{"formula": "the reaction MoH2Cp2* → MoHCp2* + H* on Mo(321) precovered with 1.8 (Cp) per nm²", "case": "1.67 nm² cell", "xc": "optB88-vdW//rev-vdW-DF2", "remark": "the same calculation in rev-vdW-DF2 missed its lab check on clean surfaces' barriers; any barrier to entering the layer is left out", "transition-state energy relative to the gas-phase reactant [eV]": -3.09}
{"formula": "bond-breaking step CH3CH2I* → CH2CH2I* + hydrogen adatom on iridium (111) with a preadsorbed CO density of 7.8 nm⁻²", "case": "lateral cell area: 1.03 nm²", "xc": "optB88-vdW//rev-vdW-DF2", "remark": "the same calculation in rev-vdW-DF2 missed its lab check on clean surfaces' barriers; the barrier may be too high, as the path starts above the reactants' lowest state; the layer rearranges into a higher form than its reference, and a lower one may exist", "transition-state energy relative to the gas-phase reactant [eV]": 1.00, "TS energy shift, covered minus clean surface, gas-referenced [eV]": 1.90}
{"formula": "reaction Ru(EtCp)(dmpd)* → Ru(cyclo[C(CH2CH3)CCHCHCH])(dmpd)* + H* on Ru(10-15) precovered with 11.8 H per nm²", "case": "1.69 nm² cell, dmpd: 2,4-dimethylpentadienyl", "xc": "RPBE//rev-vdW-DF2", "remark": "the barrier may be far too high, as the path may not begin at the reactant's lowest pose", "transition-state energy relative to the gas-phase reactant [eV]": 1.51}
{"formula": "fragmentation of surface-bound SiH3N(CH3)2 into N(CH3)2 and SiH3 adsorbates on Si-terminated TaSi2(10-12) after preadsorption of 17.7 × 10¹⁴ Ta atoms/cm²", "case": "lateral cell area: 1.53 nm²", "xc": "r2SCAN+rVV10//rev-vdW-DF2", "remark": "the same calculation in rev-vdW-DF2 missed its lab check on clean surfaces' barriers; the layer has a lower arrangement that the search missed; further bonds break past the saddle", "transition-state energy relative to the gas-phase reactant [eV]": -3.81}
{"formula": "the reaction SiH3F* → SiH3* + F* on Co/Si-terminated CoSi2(110)", "xc": "r2SCAN+rVV10//rev-vdW-DF2", "remark": "the same calculation in rev-vdW-DF2 missed its lab check; it probably has a faster way to split; only an estimate, as no saddle converged; a reactant or product has no intact minimum", "transition-state energy relative to the gas-phase reactant [eV]": -0.28}
{"formula": "the reaction CH3OH* → CH2OH* + H* on Rh(111) precovered with 2.5 Me-amd per nm²", "case": "1.57 nm² cell, Me-amd: N,N'-dimethylacetamidinate", "xc": "r2SCAN+rVV10//rev-vdW-DF2", "remark": "the same calculation in rev-vdW-DF2 missed its lab check on clean surfaces' barriers; any barrier to entering the layer is left out; the slab's lower magnetic state isn't used", "transition-state energy relative to the gas-phase reactant [eV]": -0.06}
{"formula": "reaction Cu(acac)2* → Cu(acac)* + acac* on Al-terminated θ-CuAl2(001) precovered with 1.1 acac per nm²", "case": "1.83 nm² cell, acac: acetylacetonate", "xc": "r2SCAN+rVV10//rev-vdW-DF2", "remark": "the same calculation in rev-vdW-DF2 missed its lab check on clean surfaces' barriers; the saddle has no imaginary mode on a rigid slab", "transition-state energy relative to the gas-phase reactant [eV]": -4.66}
{"formula": "elementary step Rh(CH2CHCH2)(CO)2* → Rh(CH2CHCH2)(CO)* + CO* on RhAl(110) (Al/Rh termination) precovered with 4.0 C2H5 per nm²", "case": "lateral cell area: 1.01 nm²", "xc": "r2SCAN+rVV10//rev-vdW-DF2", "remark": "the same calculation in rev-vdW-DF2 missed its lab check on clean surfaces' barriers", "transition-state energy relative to the gas-phase reactant [eV]": -2.55, "TS energy shift, covered minus clean surface, gas-referenced [eV]": 0.50}
{"formula": "the reaction SiH4* → SiH3* + H* on Si-terminated MnP-type RhSi(011) (axes b < a < c) precovered with 8.8 Cl per nm²", "case": "1.58 nm² cell", "xc": "optB88-vdW//rev-vdW-DF2", "remark": "the same calculation in rev-vdW-DF2 missed its lab check on clean surfaces' barriers; any barrier to entering the layer is left out; the saddle is mainly another motion than the bond's breaking", "transition-state energy relative to the gas-phase reactant [eV]": 0.14}
{"formula": "dissociation of adsorbed SiH3CH3 into adsorbed CH3 and SiH3 on the Si-terminated (112) surface of tetragonal MoSi2 carrying 19.4 Mo atoms per nm²", "case": "lateral cell area: 1.24 nm²", "xc": "RPBE//rev-vdW-DF2", "transition-state energy relative to the gas-phase reactant [eV]": -0.81}
{"formula": "reaction Ni(tmeda)Cl2* → NiCl2* + tmeda* on Al/Ni-terminated NiAl(110) precovered with 3.0 CH3CH(CH2)CH3 per nm²", "case": "1.64 nm² cell, tmeda: tetramethylethylenediamine", "xc": "rev-vdW-DF2", "remark": "this method missed its lab check on clean surfaces' barriers; the path may rise further; any barrier to entering the layer is left out; only an estimate, as no saddle converged", "transition-state energy relative to the gas-phase reactant [eV]": -0.61}
{"formula": "the reaction SiH2I2* → SiH2I* + I* on Co/Si-terminated CoSi(100) precovered with 8.5 Cl per nm²", "case": "1.17 nm² cell", "xc": "optB88-vdW//rev-vdW-DF2", "remark": "the same calculation in rev-vdW-DF2 missed its lab check on clean surfaces' barriers; the saddle has no imaginary mode on a rigid slab; the surface itself rearranges; the layer rearranges into a higher form than its reference, and a lower one may exist; the barrier may be too low, as DFT didn't follow the whole path", "transition-state energy relative to the gas-phase reactant [eV]": 2.08}